[r²SCAN + Boltzmann transport with electron-phonon scattering] LiPt (P-6m2) (remark: this method missed its lab check on Hall coefficients for a constant mean free path; so anisotropic that a polycrystal's value can lie far from the mean): 295 K ordinary Hall coeff. (low field, B along a, − for electrons, + for holes) = -1.10 ×10⁻¹⁰ m³/C, ordinary weak-field Hall coefficient at 295 K with the field along the c axis (negative for electron-like carriers) = 2.19 ×10⁻¹⁰ m³/C, direction-averaged initial slope dρ_H/dB of the ordinary Hall resistivity at 295 K (negative if electron-like) = -0.004 ×10⁻¹⁰ m³/C
[RPBE + Boltzmann transport with electron-phonon scattering] rock-salt ZrC (Fm-3m) (remark: the same calculation in r2SCAN missed its lab check on Hall coefficients for a constant mean free path): ordinary low-field Hall coefficient RH at 295 K (negative for electrons) = 3.56 ×10⁻¹⁰ m³/C, Hall mobility limited by electron-phonon scattering at T = 295 K = 19 cm²/Vs
[HSE06 + Boltzmann transport with a constant mean free path] Co2Si-type dinickel germanide, r2SCAN structure, axes b < a < c (remark: the same calculation in r2SCAN missed its lab check; the mean Hall coefficient's sign depends on the scattering that is assumed): 295 K ordinary Hall coeff. (low field, B along a, − for electrons, + for holes) = -0.287 ×10⁻¹⁰ m³/C, ordinary low-field Hall coefficient RH for B ∥ b at 295 K (negative for electrons) = -2.27 ×10⁻¹⁰ m³/C, ordinary weak-field Hall coefficient at 295 K with the field along the c axis (negative for electron-like carriers) = -0.584 ×10⁻¹⁰ m³/C, direction-averaged initial slope dρ_H/dB of the ordinary Hall resistivity at 295 K (negative if electron-like) = -1.05 ×10⁻¹⁰ m³/C
[r²SCAN + Boltzmann transport with a constant relaxation time] Al8Mo3 (C2/m), r2SCAN structure, axes b < a < c (remark: this method missed its lab check on Hall coefficients for a constant mean free path; its Fermi surface is small, so slight doping could change this greatly; it has a gap, or nearly one, in some functional, so may be no metal; a component's sign depends on the scattering that is assumed): direction-averaged initial slope dρ_H/dB of the ordinary Hall resistivity at 295 K (negative if electron-like) = -696 ×10⁻¹⁰ m³/C
[PBEsol + Boltzmann transport with a constant mean free path] BaCuAs (P6_3/mmc), r2SCAN structure (remark: the same calculation in r2SCAN missed its lab check; without dispersion, so weakly bound layers or chains may lie too far apart; it has a gap, or nearly one, in some functional, so may be no metal; the mean Hall coefficient's sign depends on the scattering that is assumed; so anisotropic that a polycrystal's value can lie far from the mean): 295 K ordinary Hall coeff. (low field, B along a, − for electrons, + for holes) = -52.1 ×10⁻¹⁰ m³/C, ordinary weak-field Hall coefficient at 295 K with the field along the c axis (negative for electron-like carriers) = 32.6 ×10⁻¹⁰ m³/C, direction-averaged initial slope dρ_H/dB of the ordinary Hall resistivity at 295 K (negative if electron-like) = -23.9 ×10⁻¹⁰ m³/C
[PBEsol + Boltzmann transport with a constant relaxation time] Sr2PbGe2 (Cmmm), r2SCAN structure, axes a < c < b (remark: the same calculation in r2SCAN missed its lab check on Hall coefficients for a constant mean free path; a component's sign depends on the scattering that is assumed): 295 K ordinary Hall coeff. (low field, B along a, − for electrons, + for holes) = 0.898 ×10⁻¹⁰ m³/C, ordinary low-field Hall coefficient RH for B ∥ b at 295 K (negative for electrons) = -0.615 ×10⁻¹⁰ m³/C, ordinary weak-field Hall coefficient at 295 K with the field along the c axis (negative for electron-like carriers) = 3.23 ×10⁻¹⁰ m³/C, direction-averaged initial slope dρ_H/dB of the ordinary Hall resistivity at 295 K (negative if electron-like) = 1.17 ×10⁻¹⁰ m³/C
[LAK + Boltzmann transport with a constant relaxation time] BaPd2Bi2 (P21/m), r2SCAN structure, axes b < a < c (remark: the same calculation in r2SCAN missed its lab check on Hall coefficients for a constant mean free path; without dispersion, so weakly bound layers or chains may lie too far apart; so anisotropic that a polycrystal's value can lie far from the mean): direction-averaged initial slope dρ_H/dB of the ordinary Hall resistivity at 295 K (negative if electron-like) = 3.08 ×10⁻¹⁰ m³/C
[PBEsol + Boltzmann transport with a constant relaxation time] ScNi2 (Fd-3m), r2SCAN structure (remark: the same calculation in r2SCAN missed its lab check on Hall coefficients for a constant mean free path): ordinary low-field Hall coefficient RH at 295 K (negative for electrons) = 3.73 ×10⁻¹⁰ m³/C
[LAK + Boltzmann transport with a constant mean free path] Zr3Cu4Si6 (I4/mmm), r2SCAN structure (remark: the same calculation in r2SCAN missed its lab check; so anisotropic that a polycrystal's value can lie far from the mean): 295 K ordinary Hall coeff. (low field, B along a, − for electrons, + for holes) = 6.16 ×10⁻¹⁰ m³/C, ordinary weak-field Hall coefficient at 295 K with the field along the c axis (negative for electron-like carriers) = 1.64 ×10⁻¹⁰ m³/C, direction-averaged initial slope dρ_H/dB of the ordinary Hall resistivity at 295 K (negative if electron-like) = 4.65 ×10⁻¹⁰ m³/C
[PBEsol + Boltzmann transport with electron-phonon scattering] anti-NiAs-type niobium nitride (remark: the same calculation in r2SCAN missed its lab check on Hall coefficients for a constant mean free path): 295 K ordinary Hall coeff. (low field, B along a, − for electrons, + for holes) = 1.52 ×10⁻¹⁰ m³/C, ordinary weak-field Hall coefficient at 295 K with the field along the c axis (negative for electron-like carriers) = -1.43 ×10⁻¹⁰ m³/C, direction-averaged initial slope dρ_H/dB of the ordinary Hall resistivity at 295 K (negative if electron-like) = 0.533 ×10⁻¹⁰ m³/C, Hall mobility μH limited by electron-phonon scattering (T = 295 K, from orientationally averaged quantities) = 3.7 cm²/Vs
[HSE06 + Boltzmann transport with a constant relaxation time] Li2AuGe (F-43m), r2SCAN structure (remark: the same calculation in r2SCAN missed its lab check on Hall coefficients for a constant mean free path): ordinary low-field Hall coefficient RH at 295 K (negative for electrons) = 1.89 ×10⁻¹⁰ m³/C
[LAK + Boltzmann transport with a constant relaxation time] Mo3S3Br (R-3), r2SCAN structure (remark: the same calculation in r2SCAN missed its lab check on Hall coefficients for a constant mean free path; a component's sign depends on the scattering that is assumed): 295 K ordinary Hall coeff. (low field, B along a, − for electrons, + for holes) = 5.04 ×10⁻¹⁰ m³/C, ordinary weak-field Hall coefficient at 295 K with the field along the c axis (negative for electron-like carriers) = 2.87 ×10⁻¹⁰ m³/C, direction-averaged initial slope dρ_H/dB of the ordinary Hall resistivity at 295 K (negative if electron-like) = 4.31 ×10⁻¹⁰ m³/C